{"formula": "disordered RuO2 layer on Ru(0001), with 3.8 OH per nm² (a model of ruthenium's native oxide) versus amorphous HfO2 with 6.7 OH per nm²", "case": "initial uptake of tetrakis(dimethylamido)hafnium after the inhibitor (dimethylamino)trimethylsilane (100 Pa; a full layer wherever it stays), precursor at 10 Pa", "xc": "transition-state theory on r2SCAN+rVV10 (no better than guessing on published processes)", "remark": "this method missed its lab check on sticking probabilities; first steps on ideal surfaces, not a film's selectivity; one patch of a glass that a learned potential made; the limits are for a further step that takes 1 s or no time; this approach missed its lab check on selectivity; uptake on HfO2 is rough; uptake on oxidised Ru is rough", "lower limit of log10 of the uptake rate on oxidised Ru over that on HfO2 (150 °C)": -12.2, "lower limit of log10 of the uptake rate on oxidised Ru over that on HfO2 (250 °C)": -9.5, "upper limit of log10 of the uptake rate on oxidised Ru over that on HfO2 (150 °C)": 2.1, "upper limit of log10 of the uptake rate on oxidised Ru over that on HfO2 (250 °C)": 2.3}